Calculated properties

MS2 predicts that FeZn2Ga6 in P-62m has a density of states within about 0.4 eV of the Fermi level of 0.529 states/eV per atom.
BEEF-vdW gives an iron dopant on a manganese site (FeMn) in orthorhombic Al₆Mn (1 out of 4) a density of states within about 0.4 eV of the Fermi level of 0.324 states/eV per atom.
r2SCAN gives a neutral vacancy on the indium sublattice (VIn) (next to 6 Ag and 2 In) in monoclinic In₃Ag₈Sr₃ in C2/m, no. 12 (calculated in a cell of 28 atoms) a density of states within about 0.4 eV of the Fermi level of 0.416 states/eV per atom.
r²SCAN+rVV10 gives Mo2AlC in R3m a density of states within about 0.4 eV of the Fermi level of 0.553 states/eV per atom.
SG4 predicts that a silver dopant on an iridium site (AgIr) (site 1 of 2) in tetragonal Al₂CuIr₂MnZr₂ in P4̄m2, no. 115 (1 out of 8) has a density of states within about 0.4 eV of the Fermi level of 0.555 states/eV per atom.
PBEsol predicts that a strontium dopant on a europium site (SrEu) in rhombohedral Rh₃EuB in R3̄m, no. 166 (1 out of 7) has a density of states within about 0.4 eV of the Fermi level of 1.857 states/eV per atom, a spin polarisation near the Fermi level of 66.09 %, a net spin moment of the cell of 36 μB and a largest spin moment on one atom of 6.401 μB.
WC predicts that Ti substituting for Zr (site 1 of 2) in HfZr4N5 in I4/mmm (25% Ti) has a density of states within about 0.4 eV of the Fermi level of 0.360 states/eV per atom.
HSE12 predicts that monoclinic Ga₅Cu₆Hf₃ in C2/m, no. 12 has a density of states within about 0.4 eV of the Fermi level of 0.282 states/eV per atom.
r²SCAN+rVV10+SOC gives a molybdenum dopant on a tantalum site (MoTa) in tetragonal Pt₂RuTa in P4/mmm, no. 123 (1 out of 8) a density of states within about 0.4 eV of the Fermi level of 0.548 states/eV per atom.
LDA (VWN) predicts that CuAu-type IrNb has a density of states within about 0.4 eV of the Fermi level of 0.855 states/eV per atom.
r2SCAN predicts that monoclinic Pd₃Ti₂ in C2/m, no. 12 has a density of states within about 0.4 eV of the Fermi level of 0.789 states/eV per atom.
r²SCAN+SOC gives a silver dopant on an indium site (AgIn) (site 1 of 2) in tetragonal In₃Au₄Sb in I4/mmm, no. 139 (1 out of 12) (remark: doubtful) a density of states within about 0.4 eV of the Fermi level of 0.321 states/eV per atom.